First-principles data

With DFT-HSE06, we obtain for monoclinic La3Y3Bi3TeSe2 (space group Cm, monoclinic) a volume of 30.6 Å³/atom.
Calculations on monoclinic Na2TeBr3Cl3 (space group Cm, monoclinic) with r²SCAN+rVV10 yield a volume of 29.5 Å³/atom.
With SevenNet-l3i5 (machine-learned potential), we obtain for orthorhombic CdMg2SeTe2 (space group C222, orthorhombic) a volume of 28.8 Å³/atom.
With PET-OMAD-S (machine-learned potential), we obtain for monoclinic ScWN3 (space group P21/m, monoclinic) a volume of 13.4 Å³/atom.